First-principles data

| Formula | Case | Functional | Remark | Thermodynamic threshold (T = 0 K) [eV] |
|---|---|---|---|---|
| gas-phase dissociative electron attachment e⁻ + BMe2(PH3) → BMe2⁻ + PH3 | - | ωB97M-V//ωB97X-D3(BJ) | not checked against measurements | 0.81 |
| gas-phase DEA pathway of W(CO)2(NO) with W(CO)(NO)⁻ as the ionic fragment and CO as the neutral fragment | - | B2GP-PLYP-D3(BJ)//ωB97X-D3(BJ) | not checked against measurements; spin-contaminated | 0.41 |
| the gas-phase ion-pair formation e⁻ + InMe2(OAc) → InMe(OAc)⁺ + CH3⁻ + e⁻ | - | PBE0-D3(BJ)//ωB97X-D3(BJ) | not checked against measurements | 9.23 |
| the gas-phase dissociative electron attachment e⁻ + Hf(SH)4 → Hf(SH)3⁻ (rearranged) + SH | - | B2GP-PLYP-D3(BJ)//ωB97X-D3(BJ) | not checked against measurements | 0.61 |
| gas-phase dissociative electron attachment e⁻ + MoOCl(OtBu) → MoCl(OtBu) + O⁻ | - | ωB97M-V//ωB97X-D3(BJ) | not checked against measurements | 5.16 |
| gas-phase ion-pair formation e⁻ + SiCl2(thf) → SiCl(thf)⁺ + Cl⁻ + e⁻ | thf: tetrahydrofuran | PBE0-D3(BJ)//ωB97X-D3(BJ) | not checked against measurements | 6.56 |
| electron-impact fragmentation of RuHCl2 gas into the cation RuCl2⁺ and the atomic anion H⁻ | - | r2SCAN-D4//ωB97X-D3(BJ) | not checked against measurements | 11.20 |
| gas-phase ion-pair formation e⁻ + TeMe(SH) → TeMe⁺ + SH⁻ + e⁻ | - | r2SCAN-D4//ωB97X-D3(BJ) | not checked against measurements | 8.28 |